Computed values

- HfB2 in P6/mmm, dissolved Co, rich limits set by the pure elements or spontaneous vacancies, ignoring other compounds: DFT (r2SCAN) (remark: not checked against measurements; may not be converged with the cell's size; this route is in doubt) Hf-rich equilibrium activation enthalpy of interstitial diffusion, with its most stable site as the zero of energy 7.28 eV, B-rich equilibrium activation enthalpy of interstitial diffusion, with its most stable site as the zero of energy 7.27 eV
- MoP (molybdenum phosphide) in P-6m2, Li solute, rich limits from the elemental reference phases or the onset of spontaneous vacancy formation, neglecting secondary compound phases: DFT (r2SCAN) (remark: not checked against measurements) Mo-rich equilibrium activation enthalpy of interstitial diffusion, with its most stable site as the zero of energy 3.00 eV, P-rich equilibrium activation enthalpy of interstitial diffusion, with its most stable site as the zero of energy 4.42 eV